Calculated properties

AlGa$_{2}$P$_{3}$ (space group Pmma) by hybrid DFT (HSE06) -> calculated direct band gap 1.14 eV
B$_{2}$BiAs (space group P$\bar{4}$m2) by r2SCAN+rVV10 -> modulus of elasticity in shear 92 GPa, elastic modulus (E) 215 GPa
Ta$_{2}$CP (space group P6$_{3}$/mmc), spin-orbit: if heavy by the Boltzmann equation for a metal (r2SCAN, scaled by Ziman's formula, with PBEsol's spin-orbit correction) -> phonon-limited resistivity at 77 K from the Ziman formula (r2SCAN, including any spin-orbit correction) 2.39 μΩ cm
RbPrZnS3 (space group Cmcm) by hybrid DFT (HSE06) (remark: 4f levels left out) -> calculated band gap E$_{g}$ 3.40 eV
NaPd4Sn4 (space group I4/m), (310) surface by DFT (r2SCAN) -> surface energy σ 0.62 J/m2
Bi$_{2}$O$_{9}$Se$_{2}$ (space group C2/m) by DFT (r2SCAN) -> average volume per atom 16.4 Å³/atom
ZrSnO4 (space group Cmmm) by DD-r2SCANH with spin-orbit coupling -> calculated band gap E$_{g}$ 4.91 eV
Sn$_{4}$Zn$_{2}$Li$_{3}$ (space group P6$_{3}$/mmc) by DFT (r2SCAN) -> E$_{form}$ -0.28 eV per atom
NaC$_{6}$ (space group P6/mmm) by r2SCAN+rVV10 -> modulus of elasticity in shear 94 GPa, elastic modulus (E) 228 GPa
AlBeLiO$_{3}$ (space group R3m), temperature: 300, grain: 20 by DFT (r2SCAN) -> maximum directional lattice thermal conductivity at room temperature from the Boltzmann transport equation with r2SCAN 38.95 W/(m K), mean κ$_{lat}$ at room temperature with no phonon–isotope scattering (r2SCAN phonon BTE) 30.64 W/(m K), four-phonon scattering rate of heat-carrying phonons normalized to their total rate at room temperature (Boltzmann equation, r2SCAN functional) 14.5 %, Λ$_{50}$ at room temperature (phonon BTE, r2SCAN) 18.4 nm, lattice thermal conductivity κ$_{a}$ at room temperature from r2SCAN BTE calculations 38.95 W/(m K), κ$_{L}$ along b at room temperature (r2SCAN, phonon BTE) 38.95 W/(m K)
Nb$_{5}$Ta$_{2}$Zr$_{5}$O$_{5}$N$_{15}$ (space group Cm) by r2SCAN with the gap of HSE06, with independent particles -> Im(ñ) of the film at 248 nm 1.58, index of refraction of the film at 248 nm 2.86
Ni$_{2}$CoFe (space group P4$_{2}$/mmc) by DFT (r2SCAN) -> maximum local magnetic moment 3.04 Bohr magnetons, saturation magnetization 1.61 T, spin polarization ratio at the Fermi energy (absolute value) 51 %, lowest energy among non-FM spin configurations, referenced to FM 148 meV per magnetic atom
ordered W$_{0.5}$Mo$_{0.5}$Se$_{2}$ (space group P$\bar{6}$m2) by DFT (r2SCAN) -> r2SCAN electronic dielectric constant 12.38
InPtLi$_{2}$ (space group F$\bar{4}$3m) by DFT (r2SCAN) -> average volume per atom 15.8 Å³/atom
C14 Be$_{2}$W (space group P6$_{3}$/mmc), (20$\bar{2}$1) facet by DFT (r2SCAN) -> surface energy σ 3.49 J/m2
HgWS2 (space group R3m) by r2SCAN+rVV10 -> modulus of elasticity in shear 23 GPa, elastic modulus (E) 60 GPa
SnPbO$_{4}$ (space group Cmmm) by hybrid DFT (HSE06) -> E$_{form}$ -1.20 eV per atom
PbCdB$_{2}$O$_{6}$ (space group R$\bar{3}$) by r2SCAN+rVV10 -> E$_{form}$ -1.94 eV per atom
MgTe (space group P6$_{4}$22) by r2SCAN+rVV10 -> lowest optical phonon frequency ω$_{opt}$(Γ) 25 cm-1, wavenumber of the highest vibrational mode at the Brillouin zone center with TO–LO splitting 302 cm-1, mean wavenumber of the polar vibrational modes 53 cm-1
ScInSb2B3N3Te6 (space group P3) by HSE06 with spin-orbit coupling -> HSE06 overall share of conduction-band-edge spins along a single axis 50 %, valley splitting at the valence band maximum (HSE06) 84 meV, E$_{g}$^dir − E$_{g}$ (HSE06+SOC) 0.07 eV
V$_{2}$Zr$_{2}$C$_{3}$ (space group C2/m) by DFT (r2SCAN) -> average volume per atom 12.4 Å³/atom
B$_{9}$C$_{2}$N$_{9}$ (space group R3m) by DFT (r2SCAN) -> E$_{form}$ -1.13 eV per atom
Tm3S4 (space group Cmmm), (010) surface by DFT (r2SCAN) -> work function Φ 3.53 eV
KSbSe$_{2}$ (space group C2/c), temperature: 600, bands: hse06, doping: 21 by Boltzmann transport with scattering in proportion to the density of states (r2SCAN's bands fitted to HSE06's, with spin-orbit coupling) -> Seebeck coefficient α with DOS-proportional scattering at an n-type doping level of 10²¹ cm⁻³ and 600 K -60 μV/K, Seebeck coefficient α with DOS-proportional scattering at a p-type doping level of 10²¹ cm⁻³ and 600 K 25 μV/K